First-principles data

| compound | symmetry | functional | result |
|---|---|---|---|
| V4OF11 | C2, monoclinic | r2SCAN+U shifted to the HSE06 gap | long-wavelength limit of the optical refractive index n_∞ 1.85; electronic dielectric constant 3.41; n at 589 nm 2.14; optical birefringence (λ → ∞) 0.515; birefringence at 589 nm 0.946; E_onset (direct absorption, α = 1/μm) 2.25 eV |
| K2LiSrCl5 | Cmc21, orthorhombic | r2SCAN+rVV10 shifted to the HSE06 gap | long-wavelength limit of the optical refractive index n_∞ 1.62; electronic dielectric constant 2.62; n at 589 nm 1.64; optical birefringence (λ → ∞) 0.011; birefringence at 589 nm 0.011; constringence 51 |
| C11H13NO3 | P21, monoclinic | r2SCAN+rVV10 shifted to the HSE06 gap | long-wavelength limit of the optical refractive index n_∞ 1.72; electronic dielectric constant 2.96; n at 589 nm 1.77; optical birefringence (λ → ∞) 0.022; birefringence at 589 nm 0.054; constringence 18 |
| CsCuAl2Br8 | P-3, trigonal | r2SCAN+rVV10 shifted to the HSE06 gap | long-wavelength limit of the optical refractive index n_∞ 1.82; electronic dielectric constant 3.31; n at 589 nm 1.85; optical birefringence (λ → ∞) 0.009; birefringence at 589 nm 0.010; constringence 36 |